DFT results

With r²SCAN, we obtain for hexagonal LaAuO2 in P63/mmc, no. 194 a mh (∥ ab) of 9.4 m_e and a hole eff. mass (c direction) of 0.75 m_e.
Calculations on rhombohedral Cs2SrPu3O12 in R-3m, no. 166 with r²SCAN yield a mh (∥ ab) of 7.7 m_e.
With r2SCAN+U+rVV10, we obtain for rhombohedral CrF3·3H2O in R3m, no. 160 a mh (∥ ab) of 15 m_e and a hole eff. mass (c direction) of 22 m_e.
With r²SCAN, we obtain for tetragonal HfZr2Ni4Bi2Sb2 in I-42m, no. 121 a mh (∥ ab) of 0.97 m_e and a hole eff. mass (c direction) of 1.1 m_e.
With r²SCAN, we obtain for trigonal BaB12H12 (barium dodecahydro-closo-dodecaborate) in P31c, no. 159 a mh (∥ ab) of 10 m_e and a hole eff. mass (c direction) of 9.4 m_e.
With r²SCAN, we obtain for Ra3SeO6 in R-3 a mh (∥ ab) of 8.3 m_e and a hole eff. mass (c direction) of 6.7 m_e.
Calculations on orthorhombic Ce(IO3)2F2 in Pna21, no. 33 with r²SCAN yield an a-axis hole mass mh,a of 2.4 m_e, a hole eff. mass (c direction) of 7.8 m_e and a hole effective mass along b of 21 m_e.
Calculations on hexagonal W3Te4Se2 in P-6m2, no. 187 with r2SCAN+rVV10 yield a mh (∥ ab) of 0.52 m_e and a hole eff. mass (c direction) of 14 m_e.
Calculations on orthorhombic C4N4S3 in Pbcn, no. 60 with r2SCAN+rVV10 yield a hole eff. mass (c direction) of 2.7 m_e and an a-axis hole mass mh,a of 3.6 m_e.
Calculations on orthorhombic BaPbGa4O8 in Imm2, no. 44 with r²SCAN yield an a-axis hole mass mh,a of 4.8 m_e, a hole effective mass along b of 5.0 m_e and a hole eff. mass (c direction) of 10 m_e.
With r2SCAN+rVV10, we obtain for monoclinic K2Bi8Se13 in C2/m, no. 12 a hole effective mass at 14° from the normal to the bc plane of 0.78 m_e, a hole effective mass along b of 1.8 m_e and an effective mass of holes at 14° to the c-axis of 3.7 m_e.
Calculations on monoclinic BaYbFe4O7 in P21, no. 4 with r2SCAN+U yield a hole effective mass along b of 10 m_e and a hole effective mass at 21° from the normal to the bc plane of 36 m_e.